First-principles data

Crystal & Symmetry & Case & Functional & Remark & Substitution energy [eV] \\
\hline
Al4Au8Ca & C2/m & Si incorporated on the Al sublattice (SiAl), 1 in 8 & PET-MAD-S 1.6 (machine-learned potential) & - & 1.2 \\
Al4Pt3IrCa2 & C222 & Ga incorporated on the Al sublattice (GaAl) (site 1 of 3), 1 in 12 & SOGGA11 & doubtful: it includes the strain energy of another functional's geometry & 0.6 \\
Pd5MnAs & P4/mmm & Si incorporated on the As sublattice (SiAs), 1 in 4 & HSE06 & - & -0.6 \\
A15 Nb3Te & - & Na incorporated on the Nb sublattice (NaNb), 1 in 24 & r2SCAN & - & 2.5 \\
D022 InPd3 & - & Sb incorporated on the Pd sublattice (SbPd) (site 2 of 2), 1 in 24 & PET-OMat-S (machine-learned potential) & - & 0.4 \\
NbRb2Br2I4 & C2/m & Se incorporated on the I sublattice (SeI) (3-fold site), 1 in 16 & r2SCAN & - & 0.0 \\
WH & P-3m1 & Mo substituting for W, 1 in 18 & PBEsol & - & -0.3 \\
MnMg2CaSe4 & Fmmm & P incorporated on the Se sublattice (PSe) (next to 1 Ca, 4 Mg and 1 Mn), 1 in 16 & SCAN+rVV10 & doubtful: it includes the strain energy of another functional's geometry & 2.1 \\